1. intermetallic Cd4Co (space group No. 87), (001) biaxial strain, ε∥ = +2.25%, ε⊥ = 0: r²SCAN (remark: doubtful) DOS near EF (about ±0.2 eV) 0.380 states/eV per atom, ΔE vs. the undeformed cell -3.628 meV atom⁻¹, mean biaxial stress (tension positive) -0.857 GPa
2. intermetallic PtCd3 (space group No. 47): TPSS DOS near EF (about ±0.2 eV) 0.304 states/eV per atom, mean Fermi velocity ⟨vF⟩ 10.26 10⁵ m/s
3. Ti2Co3Al (space group P4/mmm): AM05 DOS near EF (about ±0.2 eV) 0.890 states/eV per atom, spin polarization around the Fermi energy 20.57 %, largest on-site spin moment 0.793 μ_B
4. intermetallic ZrPtNi4 (space group No. 216), at 7.5 GPa: WC DOS near EF (about ±0.2 eV) 1.024 states/eV per atom
5. intermetallic BaPdCuGa (space group No. 160), (0001) biaxial strain, ε∥ = +3%, ε⊥ = 0: r2SCAN+SOC DOS near EF (about ±0.2 eV) 0.564 states/eV per atom, mean Fermi velocity ⟨vF⟩ 5.318 10⁵ m/s, ΔE vs. the undeformed cell 21.11 meV atom⁻¹, mean biaxial stress (tension positive) 4.617 GPa
6. AuAg4Sn (space group C2/m): r²SCAN DOS near EF (about ±0.2 eV) 0.262 states/eV per atom
7. terbium iron boride (TbFe2B2) (space group No. 139): PBEsol DOS near EF (about ±0.2 eV) 1.679 states/eV per atom, spin polarization around the Fermi energy -70.22 %, largest on-site spin moment 5.978 μ_B
8. intermetallic FeIr4 (space group No. 166): OFR2 DOS near EF (about ±0.2 eV) 0.979 states/eV per atom, spin polarization around the Fermi energy -8.28 %, largest on-site spin moment 2.645 μ_B
9. MgAgAl4 (space group C2/m), +2.4% biaxial strain in the (001) plane: r²SCAN DOS near EF (about ±0.2 eV) 0.340 states/eV per atom, ΔE vs. the undeformed cell 5.365 meV atom⁻¹, mean biaxial stress (tension positive) 1.668 GPa
10. intermetallic Sc4Ru3In (space group No. 123): r2SCAN+rVV10 DOS near EF (about ±0.2 eV) 0.530 states/eV per atom
11. CsCl-type RhIn: PBEsol+SOC DOS near EF (about ±0.2 eV) 0.628 states/eV per atom
12. Nb2CP2 (space group No. 12): rVV10 DOS near EF (about ±0.2 eV) 0.293 states/eV per atom, Voigt–Reuss–Hill shear modulus 108.2 GPa, polycrystalline Young's modulus (Hill) 267.3 GPa, VRH Poisson's ratio 0.236, longitudinal sound velocity vl (polycrystalline) 7.231 km/s, S-wave velocity of the polycrystalline material 4.251 km/s
13. Cu2MoBr6 (space group R-3), +2.4% biaxial strain in the (0001) plane: r²SCAN DOS near EF (about ±0.2 eV) 0.614 states/eV per atom, spin polarization around the Fermi energy 98.93 %, largest on-site spin moment 2.007 μ_B
14. palladium aluminum telluride (PdAlTe4) (space group No. 12), (001) biaxial strain, ε∥ = -2.4%, ε⊥ = 0: r2SCAN+SOC DOS near EF (about ±0.2 eV) 0.392 states/eV per atom
15. intermetallic WRu2Ag (space group No. 63), cell parameters taken from WRu2Ir: PBEsol DOS near EF (about ±0.2 eV) 0.928 states/eV per atom
16. intermetallic ScRuNiGa (space group No. 216): HSE06 DOS near EF (about ±0.2 eV) 0.169 states/eV per atom, mean Fermi velocity ⟨vF⟩ 4.723 10⁵ m/s, Voigt–Reuss–Hill shear modulus 87.88 GPa, polycrystalline Young's modulus (Hill) 224.3 GPa, stiffness matrix element C11 273.5 GPa, stiffness matrix element C12 113.7 GPa